DFT results

Crystal, Symmetry, System, Theory, Result
CoPtNi2Al2, P4mm, -, DFT (r2SCAN), N(E) within ~0.2 eV of E_F 0.552 states/eV per atom; spin polarization near the Fermi level -22.11 %; G_VRH 78.38 GPa; aggregate Young's modulus Y (VRH) 206.2 GPa; elastic modulus C11 232.9 GPa; elastic modulus C12 155.4 GPa
NaTePO5, P-1, "F substituting for O (site 5 of 5), 1 in 20", hybrid DFT (HSE06), substitution energy E_sub 0.9 eV
intermetallic Sr3Zn3Al, #2, "neutral V_Sr defect (15-fold site), simulation box of 28 atoms", hybrid DFT (HSE06), N(E) within ~0.4 eV of E_F 0.550 states/eV per atom
Hf2ZrN, Pnna, "neutral N vacancy, 32-atom cell", DFT (PBEsol), N(E) within ~0.4 eV of E_F 0.669 states/eV per atom